DFT results

Within r2SCAN, for the best-conducting or the mean polarisation, Ti2Rh (I4/mmm) is found to have an energy of the first plasmon for the polarisation of highest conductivity or averaged over polarisations of 10.08 eV.

PbBiTe (P3m1) was studied in r2SCAN+rVV10, for the best-conducting or the mean polarisation, where its energy of the first plasmon for the polarisation of highest conductivity or averaged over polarisations equals 6.25 eV.

Ca3Pd2PtP3 (P-62m) (wavelength: 865, thickness: 10) was studied in r2SCAN, for the best-conducting or the mean polarisation, where its energy of the first plasmon for the polarisation of highest conductivity or averaged over polarisations equals 3.69 eV.

SrZn4Al (Cmmm) (wavelength: 532, thickness: 10) was studied in PBEsol, for the best-conducting or the mean polarisation, where its energy of the first plasmon for the polarisation of highest conductivity or averaged over polarisations equals 11.75 eV.